DFT results

compound & space group & case & theory & remark & ΔEf [eV per atom] \\
\hline
Co6AgIr & P-3m1, #164 & 2/2 SL & DFT (PBE) & - & 0.15 \\
MoSe2 & - & free-standing 2D crystal & PET-OMAD-S (machine-learned potential) & doubtful: it includes the strain energy of another functional's geometry & -0.70 \\
MgCdZn2O4 & P-4m2 & 2 + 2 superlattice & SevenNet-l3i5 (machine-learned potential) & - & -1.61 \\
HfBiZn & P4/mmm, #123 & 1/1 SL & PET-OMat-S (machine-learned potential) & doubtful: it relaxed to a cell whose proportions differ from the given one's by over 8% & 0.04 \\
Ti2NbVSi3Pd & Pmm2 & 1 + 1 superlattice & DFT (PBEsol) & - & -0.54 \\
Cs2WBr3Cl3 & R3m, #160 & 1/1 SL & DFT (r2SCAN) & - & -1.48 \\
SnS2 & - & sheet & MACE-MPA-0+D3(BJ) (machine-learned potential) & - & -0.46 \\
CuNiInSb & P21 & 2 + 2 superlattice & DFT (PBE) & - & -0.06 \\
NbO2F & P4/mmm & - & DFT (PBE) & - & -2.78 \\
CuIr & P4/mmm & 1 + 1 superlattice & PET-OMAD-S (machine-learned potential) & - & 0.26 \\
HfZrC2 & C2/m, #12 & - & WC & - & -1.05 \\
Zr3CN & R-3, #148 & - & DFT (PBE) & - & -1.16 \\
InGaSb2 & P3m1 & - & rSCAN & doubtful: it includes the strain energy of another functional's geometry & -0.21 \\
CdInAlS4 & - & free-standing 2D crystal & r2SCAN+rVV10 & doubtful: it includes the strain energy of another functional's geometry & -0.91 \\
HfZrTi2Nb2N6 & P3m1 & 2 + 2 superlattice & DFT (PBE) & doubtful: it includes the strain energy of another functional's geometry & -1.44 \\
MgHgTe2 & P3m1, #156 & - & SevenNet-0+D3(BJ) (machine-learned potential) & - & -0.45 \\